First-principles data

According to r²SCAN, a largely disordered ScTc gate electrode on amorphous ZrO2, with 7 O/nm² at the interface (remark: a learned potential made the glass) has a work function of the parted electrode of 3.361 eV. At the r²SCAN level, a Ni3Mn gate electrode on amorphous HfSiO4 (remark: a learned potential made the glass) shows a work function of the parted electrode of 4.342 eV and a unrelaxed work of separation of 1.154 J/m². At the r²SCAN level, a largely disordered Ba3Zr gate electrode on amorphous ZrO2, with 2 O/nm² at the interface (remark: a learned potential made the glass) shows a work function of the parted electrode of 2.467 eV and a unrelaxed work of separation of 3.517 J/m². At the r²SCAN level, crystalline W3ZrN4 on amorphous Al2O3 with 4.5 O/nm² between them (remark: a learned potential made the glass) shows a work function of the parted electrode of 5.552 eV. According to r²SCAN, a NiPd gate electrode on amorphous HfO2 (remark: a learned potential made the glass) has a work function of the parted electrode of 4.602 eV and a unrelaxed work of separation of 1.593 J/m². According to r²SCAN, a Nb3Mo gate electrode on amorphous Al2O3 (remark: a learned potential made the glass) has a work function of the parted electrode of 3.835 eV and a unrelaxed work of separation of 2.781 J/m². According to r²SCAN, a largely disordered LaW gate electrode on amorphous Al2O3, with 7 O/nm² at the interface (remark: a learned potential made the glass) has a work function of the parted electrode of 2.635 eV. According to r²SCAN, an Al3Pd gate electrode on amorphous HfO2 (remark: a learned potential made the glass) has a work function of the parted electrode of 4.126 eV and a unrelaxed work of separation of 2.020 J/m².